DFT results

* the aqueous cleavage of the Si-O bond of Si(OH)3-OTi(OH)3 (a cluster model of a silicate of Ti) by water (helped by H3PO4), 3 further explicit waters, etchant at 1 mol/L, an alternative to the lowest path found, associative path: r2SCAN-D4/SMD//B3LYP-D4 (remark: this method missed its lab check; the metal has fewer neighbors than in many solids, so may react far more easily than its film; the metal may hold too few waters; forms with a further bridge, which can be much lower, were left out) Gibbs energy barrier at 25 °C (largest rise from the reactants or any minimum reached first) 77.7 kJ/mol
* free-standing (101)-cut membrane of rutile-structured TiO2 (P42/mnm) comprising 6 cationic layers, 2×1 cell, with 3 H2O taken up on each face per 50 Å² cell: one-shot HSE06 on r2SCAN+rVV10 orbitals and geometries (remark: not checked against measurements; sensitive to the arrangement of H; the k-mesh can miss a band edge) ionisation energy (face with the higher vacuum level) 7.03 eV, ionisation energy (face with the lower vacuum level) 6.95 eV
* gaseous TaCl2(OMe)⁺, doublet, cation of: dichloro(methoxo)tantalum: ωB97X-D3(BJ) Hirshfeld charge on the Ta atom 0.89 e, Hirshfeld charge on each Cl atom 0.01 e, Hirshfeld charge on the methoxo ligand 0.10 e, Hirshfeld spin population on the Ta atom 0.99, Hirshfeld spin population on each Cl atom 0.01, Hirshfeld spin population on the methoxo ligand 0.00
* bare TiN (100) substrate, C atom (in C3H9Si; bonded to 3 H and Si, and to Ti of the surface) of reacted SiMe3Cl (split into C3H9Si (on N and Ti) and Cl (on Ti)), coverage 0.86 per nm²: RPBE ΔSCF on r2SCAN+rVV10 geometries (remark: not checked against measurements; other products may be lower) core-level C 1s binding-energy shift (relative to C bonded to 3 H and Si in gaseous SiMe3Cl, after adding the adsorbate-free surface's work function) -2.44 eV
* amorphous multicomponent oxide with In, Ga and Zn cations in a mole ratio of 2:1:1, In atom (bonded to 5 O and 1 H; to 6 O without the defect; 2.19 Å from the defect) at an O vacancy holding one H (charge +1; as H on metal; the missing O was bonded to 2 In and 2 Zn; nearest metals Zn at 2.0 Å, In at 2.2 Å, In at 2.2 Å, Zn at 2.5 Å and Zn at 3.5 Å): LAK on r2SCAN geometries (remark: such values missed their lab check, which had only other elements; a learned potential made the glass) quadrupole coupling C_Q of ¹¹⁵In -262 MHz
* a free-standing (011) film of 8 cation layers cut from polar orthorhombic (Pca21) Hf0.5Zr0.5O2, polar axis c, Hf and Zr in alternate planes, with 1 × (O replaced by 2 F) on each face per 37 Å² cell, faces named by its polarization as cut: LDA on r2SCAN+rVV10 geometries (remark: not checked against measurements; the film left that phase as it relaxed, and what it became depends on the search; rough, as the bare film leaves this phase) energy change from the bare film (per O replaced by 2 F, taking up HF and giving off H2O, negative if favorable) -2.274 eV
* gaseous InMe3(CO), name: carbonyltrimethylindium: ωB97M-V//ωB97X-D3(BJ) change in the cation's energy on relaxing from the neutral's geometry -1.04 eV
* electron-attachment-induced CO loss from gas-phase Ru(CO)2(PF3) giving Ru(CO)(PF3)⁻: r2SCAN-D4//ωB97X-D3(BJ) (remark: not checked against measurements) thermochemical threshold energy at 0 K 0.25 eV
* diamond cubic Si, Tc_{i}, charge 0, spin 1/2, about D2d symmetry, nucleus: Si with 4 Si at 2.35 to 2.36 Å, 8.17 Å from the atom with the most spin, mean of 8 alike: PBEsol on HSE06 geometries (remark: not a gapped ground state in this method; sensitive to the k-mesh) net spin on the atom (in its Voronoi cell) 0.004 electrons
* fivefold site of GaF3(01-12), reaction Ga* + 3 F* + Al(CH3)3(g) → Ga vacancy + GaF2(CH3)(g) + AlF(CH3)2(g) at a top Ga atom (originally bonded to 5 F), 2.01 nm² cell: HSE06-D3(BJ)//r2SCAN+rVV10 (remark: r2SCAN+rVV10 missed its lab check on which materials etch) overall reaction energy per atom removed 2.65 eV
* AlN (wurtzite), Zr content 6.25% of cation sites, compensating cation vacancies 2.08% of cation sites, (0001) film at -1% biaxial strain, one quasi-random Al44Zr3N48 cell: PBEsol (remark: not checked against measurements) longitudinal sound speed along c at open circuit 10.04 km/s
* a-InGaZnO4 (cooling rate 3 K/ps), O atom (bonded to 3 Ga; 2.55 Å from the defect) at interstitial H (charge -1; as H on metal; nearest metals In at 1.8 Å, Ga at 2.1 Å, Ga at 2.6 Å, Ga at 2.8 Å and Ga at 2.8 Å): r²SCAN (remark: not checked against measurements; a learned potential made the glass; usually not the lowest form at this charge; includes a lasting rearrangement of the glass; without the cell's charged background, about 0.2 eV higher per unit of positive charge; with the core hole its sign may differ) initial-state O 1s binding-energy shift (relative to its element's mean in the defect-free film) 0.11 eV, initial-state O 1s binding-energy shift (relative to the same atom without the defect) -0.40 eV
* one Ta atom on free-standing monolayer 1H-WSe2 with a vacancy of one W and all its six Se neighbours: rev-vdW-DF2 on r2SCAN+rVV10 geometries (remark: the same calculation in r2SCAN+rVV10 missed its lab check; the empty opening is metastable) binding energy (at its deepest site, against the free atom, positive if bound) 9.54 eV, energy relative to an adatom on the pristine sheet (at its deepest site) -7.72 eV
* reaction PO2Br(g) + e⁻ → POBr(g) + O⁻(g): CCSD(T)//ωB97X-D3(BJ) (remark: not checked against measurements) thermochemical threshold energy at 0 K 3.48 eV
* clean Ru(0001) surface, aniline adsorbed, 1.01 nm² cell, gas at 10 Pa: transition-state theory on r2SCAN+rVV10 log10 of the equilibrium fractional coverage by the intact molecule, ignoring reactions (250 °C) 0.0
* CH3CCHC(CH2)O(a) → CH3CCHCCH2(a) + O(a) on CoAl(110)-Al/Co: RPBE//rev-vdW-DF2 activation barrier from the adsorbed reactant 0.61 eV